According to HSE06 hybrid DFT, Cu$_6$Ni$_2$Ru in Immm (remark: doubtful) has a formation energy referenced to the I4/mmm phases of RuNi$_8$ and RuCu$_8$ of 10.27 meV/atom.